Simulation summary

Task: estimate the BLYP result for TaAg3SSe3 (R3m, No. 160).
Answer: hole effective mass (harmonic mean over directions) 0.687 m_e

Q: What does r²SCAN+D3(BJ) give for TaSc2LiO6 (R3, No. 146) (remark: doubtful)?
A: The hole effective mass (harmonic mean over directions) is 2.994 m_e.

Task: estimate the DFT-r2SCAN result for ordered CuGa0.5Al0.5Se1.5S0.5 (P1, No. 1).
Answer: hole effective mass (harmonic mean over directions) 0.411 m_e, highest zone-center phonon frequency of the computed cell 410.1 cm-1 and E_mix (ref. Cu2GaAlSe4 and Cu2GaAlS4, both I-4) 4.128 meV/atom

Q: What does MS0 give for ordered Sn0.25Ge0.25Si0.5O2 (Immm, No. 71)?
A: The hole effective mass (harmonic mean over directions) is 1.356 m_e.

Q: What does mBEEF give for CaKSb (P63/mmc, No. 194)?
A: The hole effective mass (harmonic mean over directions) is 0.204 m_e.

Q: What does DFT-r2SCAN give for Zn4SnS5 (Imm2, No. 44)?
A: The hole effective mass (harmonic mean over directions) is 1.769 m_e.

Task: estimate the HISS result for AlLaS2 (Pmn21, No. 31) (remark: doubtful).
Answer: hole effective mass (harmonic mean over directions) 0.770 m_e

Task: estimate the DFT-HSE06 result for SnBi2PbO6 (R3, No. 146) (remark: doubtful).
Answer: hole effective mass (harmonic mean over directions) 1.109 m_e

Q: What does rSCAN give for CdKSb (P63/mmc, No. 194)?
A: The hole effective mass (harmonic mean over directions) is 0.073 m_e.

Q: What does DFT-PBEsol give for ZnLiNaSeS (Cm, No. 8)?
A: The hole effective mass (harmonic mean over directions) is 0.581 m_e, the GH is 22.58 GPa, the polycrystalline Young's modulus (Hill) is 56.81 GPa, the highest zone-center phonon frequency of the computed cell is 441.4 cm-1, the E_mix (ref. NaLiZnSe2 and NaLiZnS2, both P3m1) is 5.371 meV/atom and the νH is 0.258.

Task: estimate the DFT (LDA) result for ordered Na0.5Li0.5O (P63/mmc, No. 194).
Answer: hole effective mass (harmonic mean over directions) 1.357 m_e, GH 46.11 GPa, polycrystalline Young's modulus (Hill) 115.0 GPa, second-order elastic constant C11 145.3 GPa and second-order elastic constant C12 47.04 GPa

Q: What does MS0 give for AlHg2AgSe3S (Cm, No. 8)?
A: The hole effective mass (harmonic mean over directions) is 0.245 m_e.